ScNiP (Pnma) / r2SCAN + spin-orbit coupling (remark: The undoped crystal's own electrons and holes change the coefficient by 10 μV/K or more up to 10²⁰ per cm³ at 300 K, up to 10²⁰ at 600 K and up to 10²¹ at 900 K, and the second set's often at heavier doping and lower temperature too. Those values, of which some even have their sign reversed, hang on the overlap, and on giving electrons and holes the same relaxation time. r2SCAN can close a real gap. HSE06 gives these bands no gap) / undoped Seebeck coefficient (300 K) -36 μV/K / undoped Seebeck coefficient (600 K) -34 μV/K / undoped Seebeck coefficient (900 K) -40 μV/K
C4H10Hg2O6P2 (P21/c) / r2SCAN+rVV10 / highest phonon frequency 3072 cm-1 / highest longitudinal phonon frequency at gamma 3072 cm-1 / mean phonon frequency 990 cm-1 / Debye temperature of the mean phonon frequency 1899 K / widest phonon gap 1281 cm-1 / zero point energy 184.1 meV/atom
WRu3 (P-6m2) / PBEsol + spin-orbit coupling / superconducting temperature at other mu star (0.10) 8.7 K / superconducting temperature at other mu star (0.16) 4.8 K
NdIrSi3 (I4mm) / r2SCAN + spin-orbit coupling (remark: The undoped crystal's own electrons and holes change the coefficient by 10 μV/K or more up to 10²¹ per cm³ at 300 K, up to 10²¹ at 600 K and up to 10²¹ at 900 K, and the second set's often at heavier doping and lower temperature too. Those values hang on the overlap, and on giving electrons and holes the same relaxation time. In the DFT code and without spin-orbit coupling, HSE06 gives these bands no gap) / undoped conductivity over relaxation time (300 K) 320 ×10¹⁸ per Ω m s / undoped conductivity over relaxation time (600 K) 320 ×10¹⁸ per Ω m s / undoped conductivity over relaxation time (900 K) 330 ×10¹⁸ per Ω m s
Cd2ZnSe2S (Cmc21) / r2SCAN+rVV10 / theoretical non-polar reference's band gap 0.97 eV
layered LiCrO2 / r2SCAN+U / nearest neighbours (Cr–O) 2.00 Å / nearest neighbours (Li–O) 2.12 Å
Cu2ZnSiTe2Se2 (C2), 300 K / DFT (r2SCAN) / lattice thermal conductivity within one 100 nm grain (a) 2.5 W/(m K) / lattice thermal conductivity within one 100 nm grain (b) 2.9 W/(m K) / lattice thermal conductivity within one 100 nm grain (c) 2.9 W/(m K)
Bi2Sn5S8 (P-3m1) / r2SCAN+rVV10 (remark: has imaginary modes) / most imaginary phonon frequency -81 cm-1
TaW3 (P2/m) / PBEsol + spin-orbit coupling / plasma energy 6.2 eV / root mean square Fermi speed 0.82 ×10⁶ m/s / states of both spins at Fermi level 0.36 per eV per atom / electron phonon coupling lambda 0.16 / transport electron phonon coupling 0.17 / phonon energy below which half of the transport coupling lies 20 meV
BaAu2SnS4 (I222) / HSE06 + spin-orbit coupling / undoped Seebeck coefficient (900 K) -37 μV/K
MnP4 (Cc) / r2SCAN + spin-orbit coupling (remark: The undoped crystal's own electrons and holes change the coefficient by 10 μV/K or more up to 10¹⁸ per cm³ at 600 K and up to 10¹⁹ at 900 K, and the second set's often at heavier doping and lower temperature too. Those values hang on the gap, and on giving electrons and holes the same relaxation time. r2SCAN usually makes a gap too narrow. HSE06 gives these bands a gap of 1.70 eV) / undoped Seebeck coefficient (600 K) 209 μV/K / undoped Seebeck coefficient (900 K) 159 μV/K
Sr6TeSe2S3 (C2/m), at 600 K / r2SCAN+rVV10 / frequency below which heat is carried in 100 nm grains (50%) 58 cm-1 / frequency below which heat is carried in 100 nm grains (90%) 113 cm-1